Compound & Symmetry & System & Method & Remark & Result & measured \\
\hline
Li$_{2}$Mg$_{2}$BiAs & P$\bar{4}$m2 & In substitutional on Mg, 1 in every 8 substituted & WC & doubtful: it includes the strain energy of another functional's geometry & ΔE$_{sub}$ 1.30 eV & - \\
Ge$_{7}$SSe$_{3}$Te$_{3}$ & Cm & Bi substitutional on Ge (site 2 of 7), 1 in every 28 substituted & DFT-r2SCAN & - & a-axis length 7.771 angstrom; unit cell dimension b 4.051 angstrom; length of lattice vector c 23.13 angstrom; mean distance between the dopant and its 6 nearest neighbours 3.099 angstrom; ΔV/V (per-atom volumes) 1.256 % & - \\
PbSn$_{2}$SSe$_{2}$ (110) surface & I4/mmm & d$_{slab}$ = 5.9 Å & DFT-PBEsol & - & IP 4.08 eV & - \\
W2CoRh & P1 & - & DFT-r2SCAN & - & mean atomic volume 13.8 A^3/atom & - \\
Cd$_{2}$Zn$_{4}$STe$_{5}$ & P1 & - & DD-PBE0 & - & theoretical largest gap near E$_{F}$ 1.559 eV; theoretical HOMO-LUMO gap 1.559 eV & - \\
Hf3Zr3NbN8 & R-3m & Pb substituting for Zr, 1 in 6 & DFT-r2SCAN & - & ΔE$_{sub}$ 6.71 eV & - \\
Li6UO6 & R-3m & (10-11) surface, 5.2 Å film & DFT-HSE06 & - & E$_{vac}$ − E$_{CBM}$ 1.52 eV & - \\
UV$_{2}$O$_{6}$ & P$\bar{3}$1m & neutral vacancy on the O sublattice, 27-atom host supercell & DFT-r2SCAN & - & net spin magnetisation per cell 14 μB; largest atomic spin magnetic moment 1.723 μB & - \\
Sr$_{2}$CuCrO$_{3}$S (100) surface & P4/nmm & d$_{slab}$ = 3.9 Å & r2SCAN+rVV10 & - & total magnetic moment per atom 0.38 Bohr magnetons per atom & - \\
Ni$_{6}$SnTeSe (100) surface & I4mm & d$_{slab}$ = 7.4 Å & HSEsol & - & theoretical E$_{g}$ 0.00 eV & - \\
Ba4PtO6 & R-3c & In substituting for Pt, 1 in 4 & r2SCAN+rVV10 & doubtful & net spin magnetisation per cell 0.926 μB & - \\
Ge$_{11}$Si & C2 & neutral vacancy on the Si sublattice, supercell of 48 atoms, under silicon-rich conditions & DFT-PBEsol & doubtful & ΔE$_{f}$ 1.93 eV & - \\
NiB (nickel monoboride) & Cmcm & In substitutional on Ni, 1 in every 12 substituted & DFT-HSE06 & - & DOS within ~0.4 eV of E$_{F}$ 0.235 states/eV per atom & - \\
ZnSe & P42/mnm & (100) surface, 10.3 Å film & DFT-r2SCAN & - & IP 6.04 eV & ZnSe (F-43m): ionisation energy = 6.76 eV \\
Cd$_{4}$HgS$_{2}$Se$_{3}$ & Cm & - & DFT-PBEsol & - & effective mass of electrons 0.04 m_0 & - \\
Nb$_{3}$Ru$_{5}$B$_{2}$ & P4/mbm & neutral vacancy on the Nb sublattice (8-fold site), 40-atom host supercell & DFT-HSE06 & - & DOS within ~0.4 eV of E$_{F}$ 0.302 states/eV per atom & - \\